Computed values

At the PBE+D3 level, rhombohedral bismuth selenide shows a C33 of 42.8 GPa, a C44 of 26.8 GPa and a C66 of 31.2 GPa.

At the DFT (LDA) level, barite-type potassium perchlorate shows a high-frequency dielectric constant of 2.43.